Computed values

Within DFT (PBEsol), randomly placed Cl atoms on Cu sites in Cu (Fm-3m, cubic) (concentration of 2.9 per 100 host sites) is found to have a shortest Cl–Cl distance of 2.85 angstrom, a smallest separation between any chlorine atom and its nearest copper neighbour of 2.27 angstrom and a shortest Cu–Cu distance of 2.35 angstrom.
Within DFT (PBEsol), randomly placed Cl atoms on C sites in TiC (Fm-3m, cubic) (c = 5.8/100 per lattice site, or 12% relative to C sites only) is found to have a shortest Cl–Cl distance of 2.85 angstrom, a smallest separation between any chlorine atom and its nearest carbon neighbour of 2.95 angstrom, a smallest separation between any chlorine atom and its nearest titanium neighbour of 2.21 angstrom, a shortest C–C distance of 2.99 angstrom, a smallest separation between any carbon atom and its nearest titanium neighbour of 1.91 angstrom and a shortest Ti–Ti distance of 2.69 angstrom.
Within DFT (PBEsol), randomly placed Cl atoms on N sites in Mo2N (I41/amd) (3.1 per 100 lattice sites, or 9% of the N sites) (remark: the perfect host distorts too; even the perfect host changes shape in PBEsol, so it may not keep this structure; not fully relaxed) is found to have a shortest Cl–Cl distance of 2.67 angstrom, a smallest separation between any chlorine atom and its nearest nitrogen neighbour of 2.55 angstrom, a smallest separation between any chlorine atom and its nearest molybdenum neighbour of 2.22 angstrom, a shortest N–N distance of 2.68 angstrom, a smallest separation between any nitrogen atom and its nearest molybdenum neighbour of 1.99 angstrom and a shortest Mo–Mo distance of 2.56 angstrom.
Randomly placed Cl atoms on N sites in TaN (P-6m2, hexagonal) (c = 11.8/100 per lattice site, or 24% relative to N sites only) was studied in DFT (PBEsol) (remark: the lattice partly rebuilt itself on relaxing; a cell changed shape, which a film might not allow; not fully relaxed), where its shortest Cl–Cl distance equals 2.61 angstrom, its smallest separation between any chlorine atom and its nearest nitrogen neighbour equals 2.73 angstrom, its smallest separation between any chlorine atom and its nearest tantalum neighbour equals 2.29 angstrom, its shortest N–N distance equals 2.73 angstrom, its smallest separation between any nitrogen atom and its nearest tantalum neighbour equals 2.03 angstrom and its shortest Ta–Ta distance equals 2.50 angstrom.
Randomly placed Cl atoms on Ru sites in RuAl (Pm-3m, cubic) (c = 2.8/100 per lattice site, or 6% relative to Ru sites only) was studied in DFT (PBEsol), where its shortest Cl–Cl distance equals 2.97 angstrom, its smallest separation between any chlorine atom and its nearest ruthenium neighbour equals 2.49 angstrom, its smallest separation between any chlorine atom and its nearest aluminum neighbour equals 2.33 angstrom, its shortest Ru–Ru distance equals 2.85 angstrom, its smallest separation between any ruthenium atom and its nearest aluminum neighbour equals 2.38 angstrom and its shortest Al–Al distance equals 2.72 angstrom.